La₂CoAl₈ [P4/mmm] was studied in r²SCAN, where its 450 nm reflectance equals 60 %, its 550 nm reflectance equals 58 %, its 633 nm reflectance equals 61 % and its 650 nm reflectance equals 61 %.
RhPt2Au [P4/mmm] was studied in r²SCAN, where its 450 nm reflectance equals 67 %, its 550 nm reflectance equals 70 %, its 633 nm reflectance equals 73 % and its 650 nm reflectance equals 73 %.
Within r²SCAN, YCoCuGe₂ [I4̄m2] is found to have a 450 nm reflectance of 45 %, a 550 nm reflectance of 45 %, a 633 nm reflectance of 52 % and a 650 nm reflectance of 53 %.
Within r²SCAN, MnRh4In3 [P4/mmm] is found to have a 450 nm reflectance of 47 %, a 550 nm reflectance of 51 %, a 633 nm reflectance of 53 % and a 650 nm reflectance of 53 %.
Within r²SCAN, Mg3In3Ga2 [C2/m] is found to have a 450 nm reflectance of 86 %, a 550 nm reflectance of 86 %, a 633 nm reflectance of 88 % and a 650 nm reflectance of 88 %.
Within r²SCAN, VMo₄ [C2/m] is found to have a 450 nm reflectance of 56 %, a 550 nm reflectance of 59 %, a 633 nm reflectance of 59 % and a 650 nm reflectance of 60 %.
BaCuBi [P6̄m2] was studied in r2SCAN+rVV10, where its 450 nm reflectance equals 35 %, its 550 nm reflectance equals 43 %, its 633 nm reflectance equals 55 % and its 650 nm reflectance equals 55 %.
Within r²SCAN, Ca₂RuPtSn₄ [Amm2] is found to have a 450 nm reflectance of 51 %, a 550 nm reflectance of 48 %, a 633 nm reflectance of 45 % and a 650 nm reflectance of 45 %.
Within r2SCAN+rVV10, ThAsTe [P4/nmm] is found to have a 450 nm reflectance of 39 %, a 550 nm reflectance of 32 %, a 633 nm reflectance of 30 % and a 650 nm reflectance of 29 %.
Mg₂Cu₃Al [P6₃/mmc] was studied in r²SCAN, where its 450 nm reflectance equals 70 %, its 550 nm reflectance equals 71 %, its 633 nm reflectance equals 64 % and its 650 nm reflectance equals 64 %.
Sr3Al4 [Cmcm] was studied in r²SCAN, where its 450 nm reflectance equals 52 %, its 550 nm reflectance equals 56 %, its 633 nm reflectance equals 60 % and its 650 nm reflectance equals 61 %.
CaOs2P2 [I4/mmm] was studied in r²SCAN, where its 450 nm reflectance equals 39 %, its 550 nm reflectance equals 43 %, its 633 nm reflectance equals 34 % and its 650 nm reflectance equals 32 %.
Y₃GaC₃ [Pmma] was studied in r²SCAN, where its 450 nm reflectance equals 42 %, its 550 nm reflectance equals 39 %, its 633 nm reflectance equals 38 % and its 650 nm reflectance equals 39 %.
Within r²SCAN, ScCr2B2 [I4/mmm] is found to have a 450 nm reflectance of 59 %, a 550 nm reflectance of 59 %, a 633 nm reflectance of 56 % and a 650 nm reflectance of 56 %.
Within r2SCAN+rVV10, Y₅Ge₂Sb₂ [Cmce] is found to have a 450 nm reflectance of 37 %, a 550 nm reflectance of 43 %, a 633 nm reflectance of 45 % and a 650 nm reflectance of 44 %.
Hf₆RhAl₂ [P6̄2m] was studied in r²SCAN, where its 450 nm reflectance equals 50 %, its 550 nm reflectance equals 51 %, its 633 nm reflectance equals 50 % and its 650 nm reflectance equals 50 %.
Within r²SCAN, LaMgPt₂Ga [I4̄m2] is found to have a 450 nm reflectance of 37 %, a 550 nm reflectance of 49 %, a 633 nm reflectance of 59 % and a 650 nm reflectance of 59 %.
Li₂AgIn [F4̄3m] was studied in r²SCAN, where its 450 nm reflectance equals 59 %, its 550 nm reflectance equals 89 %, its 633 nm reflectance equals 92 % and its 650 nm reflectance equals 92 %.
ordered ScZrSb₀.₅As₀.₅ [I4mm] was studied in r²SCAN, where its 450 nm reflectance equals 38 %, its 550 nm reflectance equals 43 %, its 633 nm reflectance equals 51 % and its 650 nm reflectance equals 50 %.
Within r2SCAN+rVV10, Sn₂Se₃ [P3̄m1] is found to have a 450 nm reflectance of 38 %, a 550 nm reflectance of 38 %, a 633 nm reflectance of 31 % and a 650 nm reflectance of 30 %.
Within r²SCAN, CaZr₃Rh₄ [R3̄m] is found to have a 450 nm reflectance of 39 %, a 550 nm reflectance of 44 %, a 633 nm reflectance of 49 % and a 650 nm reflectance of 49 %.
Within r²SCAN, V₆P₂N [C2/m] is found to have a 450 nm reflectance of 55 %, a 550 nm reflectance of 56 %, a 633 nm reflectance of 59 % and a 650 nm reflectance of 59 %.
NbWZn4 [F-43m] was studied in r²SCAN, where its 450 nm reflectance equals 50 %, its 550 nm reflectance equals 52 %, its 633 nm reflectance equals 50 % and its 650 nm reflectance equals 51 %.
Within r²SCAN, Pt8As [I4/mmm] is found to have a 450 nm reflectance of 70 %, a 550 nm reflectance of 72 %, a 633 nm reflectance of 74 % and a 650 nm reflectance of 73 %.